Computed values

PBEsol predicts that Mg and Zr co-doped wurtzite AlN (16.7% and 16.7% of cation sites, respectively) ((0001) film, +3% biaxial strain, one Al$_{32}$Mg$_{8}$Zr$_{8}$N$_{48}$ SQS) (remark: the same calculation in r2SCAN+rVV10 missed its lab check) has an electromechanical coupling kt² of 40.4 %.
r2SCAN+rVV10 gives defective WZ ZnO with an uncompensated vacancy fraction of 6.25% on the O sublattice (fully relaxed Zn$_{48}$O$_{45}$ supercell) (remark: not checked against measurements) an electromechanical coupling kt² of 7.3 %.
r2SCAN+rVV10 predicts that BeO (wurtzite), Mg content 41.7% of cation sites (0 GPa, Be$_{28}$Mg$_{20}$O$_{48}$ quasirandom supercell, single configuration) (remark: not checked against measurements) has an electromechanical coupling kt² of 18.0 %.
LDA predicts that GaN (wurtzite), La content 8.33% of cation sites ((0001) film, -2% biaxial strain, one Ga$_{44}$La$_{4}$N$_{48}$ SQS) (remark: not checked against measurements) has an electromechanical coupling kt² of 1.3 %.
r2SCAN+rVV10 gives Mg and Si co-doped wurtzite GaN (4.17% and 4.17% of cation sites, respectively) (0 GPa, Ga$_{44}$Mg$_{2}$Si$_{2}$N$_{48}$ quasirandom supercell, single configuration) (remark: not checked against measurements) an electromechanical coupling kt² of 1.8 %.
LDA gives wurtzite AlN with In on 41.7% of the cation sites (stress-free, one quasi-random Al28In20N48 cell) (remark: the same calculation in r2SCAN+rVV10 missed its lab check) an electromechanical coupling kt² of 5.3 %.
r2SCAN gives GaN (wurtzite), Sc content 25% of cation sites ((0001) film, -3% biaxial strain, one Ga$_{36}$Sc$_{12}$N$_{48}$ SQS) (remark: not checked against measurements) an electromechanical coupling kt² of 1.2 %.
PBEsol gives Mg and Hf co-doped wurtzite Al$_{0.67}$Sc$_{0.33}$N (4.17% and 4.17% of cation sites, respectively) (0 GPa, Al$_{28}$Sc$_{16}$Hf$_{2}$Mg$_{2}$N$_{48}$ quasirandom supercell, single configuration) (remark: the same calculation in r2SCAN+rVV10 missed its lab check) an electromechanical coupling kt² of 29.5 %.
r2SCAN gives AlN (wurtzite), Y content 33.3% of cation sites ((0001) film, +2% biaxial strain, one Al$_{32}$Y$_{16}$N$_{48}$ SQS) (remark: the same calculation in r2SCAN+rVV10 missed its lab check) an electromechanical coupling kt² of 16.5 %.
PBEsol gives Al$_{0.67}$Sc$_{0.33}$N (wurtzite), La content 8.33% of cation sites ((0001) film, +3% biaxial strain, one Al$_{28}$Sc$_{16}$La$_{4}$N$_{48}$ SQS) (remark: the same calculation in r2SCAN+rVV10 missed its lab check) an electromechanical coupling kt² of 31.5 %.
PBEsol gives wurtzite Al0.75Sc0.25N with Ca on 4.17% of the cation sites and Si on 4.17% of the cation sites (stress-free, one quasi-random Al32Sc12Si2Ca2N48 cell) (remark: the same calculation in r2SCAN+rVV10 missed its lab check) an electromechanical coupling kt² of 16.9 %.
LDA predicts that GaN (wurtzite), Gd content 8.33% of cation sites (0 GPa, Ga$_{44}$Gd$_{4}$N$_{48}$ quasirandom supercell, single configuration) (remark: not checked against measurements) has an electromechanical coupling kt² of 3.3 %.
PBEsol predicts that Ga$_{0.75}$Sc$_{0.25}$N (wurtzite), Lu content 12.5% of cation sites (0 GPa, Ga$_{30}$Sc$_{12}$Lu$_{6}$N$_{48}$ quasirandom supercell, single configuration) (remark: not checked against measurements) has an electromechanical coupling kt² of 16.4 %.
LDA gives wurtzite AlN with Zn on 8.33% of the cation sites and Zr on 8.33% of the cation sites ((0001) film at +2% biaxial strain, one quasi-random Al40Zn4Zr4N48 cell) (remark: the same calculation in r2SCAN+rVV10 missed its lab check) an electromechanical coupling kt² of 17.3 %.
r2SCAN gives GaN (wurtzite), Gd content 16.7% of cation sites (0 GPa, Ga$_{40}$Gd$_{8}$N$_{48}$ quasirandom supercell, single configuration) (remark: not checked against measurements) an electromechanical coupling kt² of 3.8 %.
PBEsol gives defective WZ Zn$_{0.67}$Mg$_{0.33}$O with an uncompensated vacancy fraction of 2.08% on the O sublattice (0 GPa, Zn$_{32}$Mg$_{16}$O$_{47}$ quasirandom supercell, single configuration) (remark: not checked against measurements) an electromechanical coupling kt² of 10.6 %.